monoclinic Zn$_5$MgTeSSe$_4$ (space group Cm)
functional: r2SCAN+D3(BJ)
remark: doubtful: it includes the strain energy of another functional's geometry
energy of mixing from MgZn5S2Se4 and MgZn5Te2Se4 in the Cm structure: 20.04 meV/atom